Simulation summary

compound	symmetry	method	strongest infrared line [cm-1]	strongest infrared line's intensity [km/mol]	total infrared intensity [km/mol]	highest polar longitudinal frequency [cm-1]
FeVF6	R-3	r2SCAN+U and HSE06	506	1584	3618	675
MgTa2O6	Pmn2_1	r²SCAN	100	2253	15572	939
half-Heusler HfRhBi	-	r²SCAN	185	756	802	213
Bi2TiO5	C2/c	r²SCAN	456	1638	10358	818
Sr(OH)Cl·4H2O	P-1	r2SCAN+rVV10 and r2SCAN	2650	5014	17268	3717
Sr2LaNbN4	Pmn2_1	r²SCAN	539	2698	9637	772
Bi2In4S9	P-3c1	r²SCAN	199	3848	10484	313
W2TeSe3	P3m1	r2SCAN+rVV10 and r2SCAN	230	56.1	112	304